DFT results

gaseous Si(NMe2)3(NiPr2)
functional: PBE0-D3(BJ)
smallest Si-N interatomic distance, central atom to ligand: 1.728 Å
longest silicon-nitrogen distance from centre to ligand: 1.732 Å
IAO partial charge of the central Si atom: 1.47 e
q(Si) of the central atom from Bader analysis: 3.15 e